Computed values

compound	symmetry	system	method	onset of the high-absorption region (α ≥ 10/μm) [eV]	reflectivity at 589 nm [%]	refractive index at a wavelength of 589 nm	imaginary refractive index (589 nm)	refractive index at a wavelength of 193 nm	imaginary refractive index (193 nm)	experimental value
β-MoSi2	P6222	-1.5% uniaxial strain along [11-20], other dimensions held	mTASK	1.571	52.25	5.798	1.536	3.166	3.474	unstrained MoSi2 (C11b, I4/mmm): refractive index = 4.781 (single crystal, at 619.9 nm, along c, ellipsometry)